Calculated properties

formula  symmetry  method  remark  result
TiSiC2  P63mc  DFT-PBE  without LO-TO splitting  highest Γ-point phonon frequency 780 cm⁻¹
Fe3Co3Mg2C2  P-4m2  DFT-PBEsol  -  average volume per atom 11 Å3/atom